DFT results

* reaction Ru(dmbd)(CO)3* → Ru(dmbd)(CO)2* + CO* on Ru(0001) precovered with 7.5 H per nm², 1.59 nm² cell, dmbd: 2,3-dimethylbutadiene: r2SCAN+rVV10//rev-vdW-DF2 (remark: the same calculation in rev-vdW-DF2 missed its lab check on clean surfaces' barriers) energy of the transition state relative to the gas-phase reactant -3.79 eV, energy of the transition state less that on the clean surface, both relative to the gas 0.43 eV